| Crystal | Space group | Functional | Result |
|---|---|---|---|
| C2H9B3Cl2N4 | P-1, triclinic | r²SCAN+rVV10 | mean Bader charge (C) 0.37 e; mean Bader charge (H) 0.15 e; mean Bader charge (B) 2.26 e; mean Bader charge (N) -1.85 e; mean Bader charge (Cl) -0.75 e |
| Ba2Sb2O5 | Pnma, orthorhombic | DFT-r2SCAN | mean Bader charge (Ba) 1.62 e; mean Bader charge (Sb) 1.77 e; mean Bader charge (O) -1.36 e |
| Ni9HfGe2 | P4/mmm, tetragonal | DFT-r2SCAN | mean Bader charge (Hf) 1.59 e; mean Bader charge (Ni) -0.22 e; mean Bader charge (Ge) 0.20 e |
| Sc3Ni8Sn | R3m | DFT-r2SCAN | mean Bader charge (Sc) 1.52 e; mean Bader charge (Ni) -0.58 e; mean Bader charge (Sn) 0.08 e |
| In3Mo4Sc2C3 | C2/c, monoclinic | DFT-r2SCAN | mean Bader charge (Sc) 1.58 e; mean Bader charge (Mo) 0.80 e; mean Bader charge (In) -0.49 e; mean Bader charge (C) -1.64 e |
| AuTl3O6 | P-1, triclinic | DFT-r2SCAN | mean Bader charge (Tl) 1.63 e; mean Bader charge (Au) 1.18 e; mean Bader charge (O) -1.01 e |
| C12H19N3O5 | C2, monoclinic | r²SCAN+rVV10 | mean Bader charge (C) 0.54 e; mean Bader charge (H) 0.18 e; mean Bader charge (O) -1.19 e; mean Bader charge (N) -1.31 e |
| RhSr2As | P2_1/m, monoclinic | r²SCAN+rVV10 | mean Bader charge (Sr) 1.30 e; mean Bader charge (Rh) -1.26 e; mean Bader charge (As) -1.34 e |
| GaPoBr | Pnnm, orthorhombic | r²SCAN+rVV10 | mean Bader charge (Ga) 0.70 e; mean Bader charge (Po) -0.13 e; mean Bader charge (Br) -0.57 e |
| Sn6Ni4La | Fmm2, orthorhombic | DFT-r2SCAN | mean Bader charge (La) 1.39 e; mean Bader charge (Ni) -0.38 e; mean Bader charge (Sn) 0.02 e |
| AcAu2In2 | I4/mmm | DFT-r2SCAN | mean Bader charge (Ac) 1.83 e; mean Bader charge (Au) -1.20 e; mean Bader charge (In) 0.28 e |
| PbS | Pnma, orthorhombic | r²SCAN+rVV10 | mean Bader charge (Pb) 1.02 e; mean Bader charge (S) -1.02 e |
| AlPdCu2Se4 | I-42m, tetragonal | DFT-r2SCAN | mean Bader charge (Cu) 0.48 e; mean Bader charge (Pd) 0.19 e; mean Bader charge (Al) 2.18 e; mean Bader charge (Se) -0.83 e |
| TmFe5P3 | Pnma | DFT-r2SCAN | mean Bader charge (Tm) 1.63 e; mean Bader charge (Fe) 0.41 e; mean Bader charge (P) -1.23 e |
| Pd12Y4P | Im-3m, cubic | DFT-r2SCAN | mean Bader charge (Y) 1.77 e; mean Bader charge (Pd) -0.59 e; mean Bader charge (P) -0.01 e |
| SrLaRu2O6 | Pmn21 | DFT-r2SCAN | mean Bader charge (Sr) 1.62 e; mean Bader charge (La) 2.15 e; mean Bader charge (Ru) 1.66 e; mean Bader charge (O) -1.18 e |
| YNiAuSi2 | I-4m2 | DFT-r2SCAN | mean Bader charge (Y) 1.74 e; mean Bader charge (Ni) -0.29 e; mean Bader charge (Au) -1.35 e; mean Bader charge (Si) -0.05 e |
| Ta4FeCoO12 | Cmmm, orthorhombic | r²SCAN+U | mean Bader charge (Co) 1.47 e; mean Bader charge (Fe) 1.54 e; mean Bader charge (Ta) 3.06 e; mean Bader charge (O) -1.27 e |
| C17H11Br2NO2 | P-1, triclinic | r²SCAN+rVV10 | mean Bader charge (C) 0.17 e; mean Bader charge (H) 0.08 e; mean Bader charge (O) -1.19 e; mean Bader charge (N) -1.31 e; mean Bader charge (Br) -0.03 e |
| Pd2RbS3 | R-3m, rhombohedral | DFT-r2SCAN | mean Bader charge (Rb) 0.83 e; mean Bader charge (Pd) 0.38 e; mean Bader charge (S) -0.53 e |
| AgRuAs | P4/nmm, tetragonal | DFT-r2SCAN | mean Bader charge (Ru) -0.08 e; mean Bader charge (Ag) 0.21 e; mean Bader charge (As) -0.14 e |
| Au4NiMg5 | P4/mmm, tetragonal | DFT-r2SCAN | mean Bader charge (Mg) 1.61 e; mean Bader charge (Ni) -1.50 e; mean Bader charge (Au) -1.63 e |
| C22H30N2O12 | P-1, triclinic | r²SCAN+rVV10 | mean Bader charge (C) 0.42 e; mean Bader charge (H) 0.27 e; mean Bader charge (O) -1.26 e; mean Bader charge (N) -1.12 e |
| LaIrGaN | P4/nmm | DFT-r2SCAN | mean Bader charge (La) 1.84 e; mean Bader charge (Ir) -0.86 e; mean Bader charge (Ga) 0.73 e; mean Bader charge (N) -1.71 e |